Computed values

| compound | space group | system | experiment | method | remark | work function φ [eV] |
|---|---|---|---|---|---|---|
| Ni2GeSi | - | film with its surfaces parallel to the (010) planes, about 12 Å thick (on the ordered crystal's own axes) | - | LDA | - | 4.7 |
| Co3NiSi4 | P21 | (100) surface, 8.9 Å film | - | GGA-PBE | - | 4.8 |
| Nb2Mn | P-3m1 | (0001) surface, 14.2 Å film | - | LDA | doubtful | 3.8 |
| CsCl-type LuAu(110) surface | - | 20.0 Å film | - | GGA-PBE | - | 3.6 |
| NiAs2 | Fm-3m | (111) surface, 13.4 Å film | - | PW91 | - | 4.8 |
| Ir2NiSi6(100) surface | I4/mmm | 3.9 Å film | - | GGA-PBEsol | - | 4.8 |
| IrPtSi2(100) surface | Pmn2_1 | 5.3 Å film | - | GGA-PBEsol | - | 4.9 |
| PtCu3(100) surface | P2/m | 8.4 Å film | - | LDA | - | 5.2 |
| IrCo6(100) surface | C2/m | 8.2 Å film | - | GGA-PBEsol | - | 4.8 |
| SnWS4 | - | sheet | - | GGA-PBE | - | 5.9 |
| elemental bismuth | - | film with its surfaces parallel to the (11-20) planes, about 9 Å thick | - | GGA-PBEsol | - | 4.1 |
| copper | - | film with its surfaces parallel to the (0001) planes, about 13 Å thick, with Pd for the outermost Cu | - | GGA-PBE | - | 5.2 |
| CoFe(100) surface | Cmmm | 5.6 Å film | - | GGA-PBEsol | - | 4.2 |
| trisodium bismuthide | - | film with its surfaces parallel to the (110) planes, about 13 Å thick, with Ag for the outermost Na | - | GGA-PBEsol | - | 3.7 |
| AuAlGa(110) surface | F-43m | 8.5 Å film | - | WC | - | 4.7 |
| Ti3MoSi2C6 | C2 | (100) surface, 4.8 Å film | - | GGA-PBEsol | - | 4.3 |
| HfCd | - | (110) film, about 9 Å thick ({100} on the underlying cubic axes), with Li for the outermost Cd | - | GGA-PBEsol | - | 3.5 |
| MnZn | Pm-3m | (110) surface, 4.2 Å film | - | WC | - | 4.5 |
| cadmium monoxide | - | film with its surfaces parallel to the (001) planes, about 12 Å thick, with Zn for the outermost Cd | - | GGA-PBEsol | doubtful | 5.9 |
| barium silicide | - | film with its surfaces parallel to the (11-20) planes, about 10 Å thick, with Sc for the outermost Ba | - | GGA-PBEsol | - | 4.7 |
| Sn2TeS2Se | Cm | 2D sheet, 1 layer | - | r2SCAN+rVV10 | doubtful | 5.5 |
| TiVCN(110) surface | P4/mmm | 6.2 Å film | - | r²SCAN | - | 3.5 |
| BiCuSeO | P4/nmm | (100) surface, 9.7 Å film | - | GGA-PBEsol | - | 4.2 |
| rock-salt carborundum(001) surface | Fm-3m | 12.2 Å film | SiC (phase not stated): work function = 4.4 eV | GGA-PBE | - | 4.6 |